Computed values

PBEsol predicts that Mo randomly substituted for Ir in Ir in Fm-3m (2.9 for every 100 atomic sites of the perfect crystal) has a minimum Mo–Mo nearest-neighbor distance of 2.79 angstrom, a shortest Mo–Ir distance of 2.65 angstrom and a minimum Ir–Ir nearest-neighbor distance of 2.67 angstrom.
r²SCAN gives a Ga atom (bonded to 4 O at 1.83 to 1.92 Å) in amorphous GaZnO_x (Ga/Zn = 1/1) (pristine, quenched model 4) (remark: such values missed their lab check; a learned potential made the glass) a ⁷¹Ga QCC (C_Q) of 13.2 MHz and an EFG asymmetry parameter η of 0.85.
transition-state theory on HSE06-D3(BJ)//r²SCAN+rVV10 gives the reaction O-SiHCl2* + NH3 → O-SiCl2(NH2)* + H2 (co-reactant's ligand exchange; following O-H* + SiHCl3 → O-SiHCl2* + HCl; the grafted Si is bonded to one O of the surface) on α-cristobalite SiO2(101) with 4.9 single silanols per nm² (1.63 nm² cell) (remark: r2SCAN+rVV10 missed its lab check on barriers) a common logarithm of the reaction rate in s⁻¹ per open site under 1 Torr of reactant gas at 100 °C of -8.9, a common logarithm of the reaction rate in s⁻¹ per open site under 1 Torr of reactant gas at 200 °C of -6.9, a common logarithm of the reaction rate in s⁻¹ per open site under 1 Torr of reactant gas at 300 °C of -5.5, a common logarithm of the reaction rate in s⁻¹ per open site under 1 Torr of reactant gas at 400 °C of -4.6, a log10 of the rate constant (s⁻¹) for reaction from the adsorbed state at 100 °C of -5.9 and a log10 of the rate constant (s⁻¹) for reaction from the adsorbed state at 200 °C of -2.1.
r²SCAN on r²SCAN+rVV10 geometries gives a C atom (bonded to H and 2 C; one of 4 alike) of adsorbed MgCp2 (with a ligand detached from its metal) on bare NiAl(110) (coverage 1.08 per nm²) (remark: partly dissociated, with a bond stretched by over 18%) a ground-state q_Bader(C) of -0.20 e, a final-state Bader charge of C, including the core-hole charge of -1.31 e, an adsorbate's uptake of Bader electrons in response to core ionisation (overstates the charge transfer) of 0.60 and a range (max − min) of C 1s shifts over like atoms in the initial-state approximation of 0.20 eV.
r²SCAN on HSE06 geometries predicts that yttrium on the aluminum site complexed with an interstitial hydrogen atom in sapphire (Al2O3) (charge 0, spin 1/2, about C1 symmetry, nucleus: Al with 6 O at 1.87 to 1.97 Å and 1 H at 1.91 Å, 1.91 Å from the atom with the most spin) (remark: this charge is never the stable one; the sign means little, as η is near 1) has a ²⁷Al quadrupolar coupling constant of -1.65 MHz.
LAK ΔSCF on r²SCAN geometries gives a Ga atom (with a share of the trapped electrons; neighbours O at 1.85, 1.90 and 1.93 Å; nearest metal Ga at 2.53 Å; 3.07 Å from the defect) at an O vacancy holding one H (charge -1; as H on metal; the missing O was bonded to 2 Ga and 1 Zn; nearest metals Ga at 1.8 Å, Ga at 1.9 Å, Ga at 3.1 Å, Ga at 3.1 Å and Zn at 3.3 Å) in amorphous GaZnO_x (Ga/Zn = 2/1) (remark: not checked against measurements; a learned potential made the glass; metals trap two of the electrons; without the cell's charged background, about 0.2 eV higher per unit of positive charge) a Ga 2p core-level binding energy shift relative to the Ga average in the defect-free film of -0.45 eV.
r²SCAN gives a vacancy of Se next to interstitial H in zinc-blende ZnSe in F-43m (charge -1, atom: Zn with 1 Zn at 2.44 Å and 3 Se at 2.54 to 2.87 Å, 1.9 Å from the defect) (remark: the vacancy's electrons may be shared out unevenly) a Zn Bader charge q (ground state) of 0.46 e and a Δq_Bader(Zn) relative to the pristine bulk of -0.34 e.
r²SCAN predicts that Nb in the symmetric tilt Σ3(112)/[1-10] GB of fcc Rh (replacing the most tightly squeezed rhodium atom, one solute atom for every 0.71 nm²) (remark: this method missed its lab check) has a segregation energy ΔE_seg from a bulk Rh substitutional site (negative if bound) of 0.11 eV.
HSE06 gives Fe on Ti's site in rutile TiO2 in P42/mnm (net spin 3 μB at charge +1 and 4 μB at charge 0) (remark: one charge is never the lowest (negative U); the spin is unsure; a lower electronic state was found; depends on the cell's size; the host also self-traps holes; such barriers missed their lab check, and real ones can be far lower) a hole capture barrier Eb (classical, CCD, initial charge state q = 0) of 0.12 eV.
transition-state theory on r²SCAN+rVV10 gives a single Zr atom adsorbed at a close-packed step of Ag(100) (remark: this method missed its lab check on barriers; the adatom is metastable, as it's lower once it enters or rearranges the surface; functionals disagree on its spin) a per-path rate constant for hopping along the foot of the step at 25 °C of 1e+07 s⁻¹, a per-path rate constant for hopping along the foot of the step at 100 °C of 1.2e+08 s⁻¹, a per-path rate constant for hopping along the foot of the step at 250 °C of 2.1e+09 s⁻¹ and a per-path rate constant for hopping along the foot of the step at 400 °C of 9.9e+09 s⁻¹.
r²SCAN+rVV10 predicts that wurtzite AlN with 8.33% Ca and 8.33% Ti on the cation sublattice (biaxially strained (+2%) (0001) film, single Al40Ca4Ti4N48 SQS, coherent polarization reversal through the layered hexagonal phase) (remark: this method missed its lab check; real films switch at far lower fields) has a forward-switching intrinsic Ec, from the steepest gradient of the energy–polarization path of 23.8 MV/cm and an intrinsic coercive field for backward switching, from the steepest slope of the energy path of 22.4 MV/cm.
HISS predicts that near-interfacial O_i defect in an a-HfO2/a-In3GaZn2O8 stack (a-In3GaZn2O8, distance to interface 2 = 4.3 Å, q = +2: bonds to 2 In + 2 Zn, q = -2: bonds to 3 In + 1 Zn) (remark: one site in one model; a metastable level in HSE06; the glass itself may hold the carrier; includes a wider rearrangement of the stack; not converged with the cell's size; the same calculation in HSE06 missed its lab check) has a 0/-1 trap level above the valence band edge of amorphous In3GaZn2O8 of 2.29 eV.
HSE06 predicts that lithium on the zinc site complexed with magnesium on the zinc site in wurtzite ZnO in P63mc (charge 0, spin 1/2, about Cs symmetry, nucleus: O with 4 Zn at 1.95 to 1.99 Å, 3.05 Å from the atom with the most spin, mean of 2 alike) has an isotropic ¹⁷O hyperfine constant A_iso of -4.05 MHz, a ¹⁷O dipolar hyperfine coupling T (A∥ = a_iso + 2T) of -7.97 MHz, a CQ(¹⁷O) of -0.97 MHz, an EFG asymmetry parameter η of 0.24, a site spin magnetisation (Voronoi-cell integration) of 0.044 electrons and a net s-electron spin within the atom's projector augmented-wave sphere of 0.001 electrons.
a collision-limit estimate on PBE0-D3(BJ) gives the gas-phase reaction Co(triaz)2 → Co(triaz) + triaz (triaz: 1,3-diisopropyltriazenido) (remark: not checked against measurements; a ground state's spin is unsure) a log10 of the upper limit to the high-pressure-limit rate constant (s⁻¹) at 200 °C of -20.3, a log10 of the upper limit to the high-pressure-limit rate constant (s⁻¹) at 300 °C of -13.2 and a log10 of the upper limit to the high-pressure-limit rate constant (s⁻¹) at 400 °C of -8.1.
r²SCAN on HSE06 geometries predicts that Mn on Ga's site next to a vacancy of Ga in wurtzite GaN in P63mc (charge 0, spin 5/2, about Cs symmetry, nucleus: Ga with 4 N at 1.93 to 1.95 Å, 4.51 Å from the atom with the most spin, mean of 2 alike) (remark: may be spin-contaminated; the isotropic part lacks core polarization; in a test radical the isotropic part was over 25% off the all-electron value) has an isotropic hf interaction constant a of ⁶⁹Ga of -20.2 MHz and a ⁶⁹Ga anisotropic hyperfine parameter b (A∥ = a + 2b) of -0.10 MHz.
PBEsol gives structurally amorphous Co35Ti65 (melt-quenched, collinear ferromagnetic initialisation) (remark: a learned potential made the glass) a typical Co–Co nearest-neighbor distance of 2.52 angstrom, a typical Co→Ti NN distance of 2.33 angstrom and a typical Ti–Ti nearest-neighbor distance of 2.71 angstrom.